DFT results

[r2SCAN molecular dynamics] molybdenum (100) (clean starting surface, added fluorine coverage 5.1 nm⁻²), recoil ejection of MoF from the surface, recoil of 7.331 eV along the outward normal given to the entire MoF group with the ligands it shares with neighbours, 9 Mo–Mo and 1 F–Mo surface bonds, Mo 1.48 Å beneath the top atom, cell area 0.79 nm², 0 K, one trajectory: greatest force pulling the MoF back = 3.36 eV/Å, rise of the MoF at the greatest force = 0.45 Å, angle of its flight from the normal (as the MoF comes clear) = 13 degrees, kinetic energy of its lateral motion (as the MoF comes clear) = 0.02 eV, kinetic energy of its rotation and vibration (as the MoF comes clear) = 0.16 eV, kinetic energy of the slab (as the MoF comes clear) = 0.17 eV